First-principles data

With PBEsol ΔSCF on r2SCAN geometries, we obtain for a S–Mg defect pair (S_O–Mg_Ga) in β-gallium oxide (space group #12) (charge +3, on the O site with 3 Ga at 1.84 to 1.94 Å and the Ga site with 6 O at 1.94 to 2.07 Å, atom: S with 2 O at 1.60 to 1.61 Å, 1 Ga at 2.37 Å and 1 Mg at 2.50 Å, part of the defect) (remark: such values missed their lab check, which had only other elements) a core-level S 2p binding-energy shift (relative to S on O's site at charge 0) of 5.27 eV.